DFT results

Formula & Case & Theory & Ge-Ge bond length (min) [Å] & Longest Ge–Ge bond [Å] & Substrate–adsorbate bond distance d(Ge–N) [Å] \\
\hline
pristine p(2×2)-reconstructed Ge(100) with buckled dimers & surface Ge atom (bonded to 3 Ge, and to N of the adsorbate; 0.5 Å below the adsorbate-free surface's top heavy atom) beside intact adsorbed SiMe3(NMe2), 0.78 nm⁻² coverage & r2SCAN+rVV10 & 2.49 & 2.63 & 2.19 \\